Calculated properties

Task: estimate the M06 result for Al3As3GaSb (P3m1).
Answer: theoretical Eg 1.25 eV